Calculated properties

crystal & method & remark & result \\
\hline
a vacancy of Ga in free-standing monolayer GaSe & r²SCAN+rVV10 & not checked against measurements & formation energy when neutral (from solid Ga) 2.95 eV; formation energy when neutral (Ga-rich) 2.95 eV; formation energy when neutral (Se-rich) 1.69 eV \\
Ga on Sn's site in free-standing monolayer 1T-SnSe2 & rev-vdW-DF2 & a carrier spreads over the cell; not checked against measurements & formation energy when neutral (from solid Ga and α-Sn) 0.70 eV \\
adatom of H on free-standing monolayer WS2 (2H) under 4% biaxial tension & r²SCAN+rVV10 & depends on the cell's size; the same atoms are lower as another defect; not checked against measurements & formation energy when neutral (from H2 gas) 1.58 eV \\
rhenium atom replacing molybdenum next to a missing sulfur atom in a free-standing 2H-MoS2 monolayer & HSE06 & a hybrid suits the metal reservoir poorly; a lower bound, as the guest's own compounds aren't counted; not checked against measurements & formation energy when neutral (Mo-rich, with Re from hcp Re) 2.39 eV; formation energy when neutral (S-rich, with Re from hcp Re) 0.93 eV \\
an adatom of Bi on free-standing monolayer InSe & r²SCAN+rVV10 & not checked against measurements & formation energy when neutral (from solid Bi) 2.27 eV \\
Sn adatom on free-standing monolayer SnS (puckered) & rev-vdW-DF2 & not checked against measurements & formation energy when neutral (from α-Sn) 1.57 eV; formation energy when neutral (Sn-rich) 1.57 eV; formation energy when neutral (S-rich) 2.40 eV \\
Mg substituting for Mo in free-standing monolayer 2H-MoTe2 & HSE06 & a lower bound, as the guest's own compounds aren't counted; not checked against measurements & formation energy when neutral (Mo-rich, with Mg from hcp Mg) 2.31 eV; formation energy when neutral (Te-rich, with Mg from hcp Mg) 1.31 eV \\
Pt adatom on free-standing monolayer 2H-WSe2 & r²SCAN+rVV10 & not checked against measurements & formation energy when neutral (from fcc Pt) 3.42 eV \\
Ti-site Nb in free-standing TiS3 single layer & r²SCAN+rVV10 & a lower bound, as the guest's own compounds aren't counted; not checked against measurements & formation energy when neutral (Ti-rich, with Nb from bcc Nb) 0.73 eV; formation energy when neutral (S-rich, with Nb from bcc Nb) -3.74 eV \\
a vacancy of S beside a vacancy of S in the same plane in free-standing monolayer 1T-PtS2 & HSE06 & a hybrid suits the metal reservoir poorly; not checked against measurements & formation energy when neutral (from α-S) 4.05 eV; formation energy when neutral (Pt-rich) 2.62 eV; formation energy when neutral (S-rich) 4.05 eV \\
free-standing single layer of BiOCl with one Bi atom missing & HSE06 & the same atoms are lower as another defect; not checked against measurements & formation energy when neutral (from solid Bi) 6.42 eV \\
I substituting for Se in free-standing monolayer 2H-MoSe2 & HSE06 & not checked against measurements & formation energy when neutral (from solid I and solid Se) 2.04 eV \\
Bi_N defect in a freestanding h-BN monolayer & rev-vdW-DF2 & depends on the cell's size; not checked against measurements & formation energy when neutral (from solid Bi and N2 gas) 6.87 eV \\
Ni interstitial inside the layer of free-standing monolayer 1T-SnS2 & rev-vdW-DF2 & the same atoms are lower as another defect; not checked against measurements & formation energy when neutral (from fcc Ni) 1.03 eV \\
substitutional vanadium at the Zr site in free-standing monolayer 1T-ZrSe2 & HSE06 & depends on the cell's size; a hybrid suits the metal reservoir poorly; not checked against measurements & formation energy when neutral (from bcc V and hcp Zr) 2.34 eV \\
H adsorbed on free-standing monolayer 1T-ZrS2 & rev-vdW-DF2 & depends on the cell's size; not checked against measurements & formation energy when neutral (from H2 gas) 0.63 eV \\
interstitial H inside the layer in free-standing monolayer 1T-PtSe2 & r²SCAN+rVV10 & not checked against measurements & formation energy when neutral (from H2 gas) 0.93 eV \\
Te-site Br in free-standing GaTe single layer & HSE06 & a lower bound, as the guest's own compounds aren't counted; not checked against measurements & formation energy when neutral (Ga-rich, with Br from solid Br) -0.11 eV; formation energy when neutral (Te-rich, with Br from solid Br) 0.83 eV \\
freestanding β-phase ZrNCl monolayer with one N atom replaced by Zr & HSE06 & depends on the cell's size; the same atoms are lower as another defect; not checked against measurements & formation energy when neutral (from hcp Zr and N2 gas) 8.16 eV \\
K adatom defect in free-standing monolayer GaS & r²SCAN+rVV10 & a carrier spreads over the cell; not checked against measurements & formation energy when neutral (from bcc K) -0.45 eV \\
S-substitutional As in freestanding ML 1T-HfS2 & r²SCAN+rVV10 & not checked against measurements & formation energy when neutral (from solid As and α-S) 3.19 eV \\
Se-substitutional Te in freestanding ML 1T-HfSe2 & rev-vdW-DF2 & a lower bound, as the guest's own compounds aren't counted; not checked against measurements & formation energy when neutral (Hf-rich, with Te from solid Te) -1.07 eV; formation energy when neutral (Se-rich, with Te from solid Te) 0.84 eV \\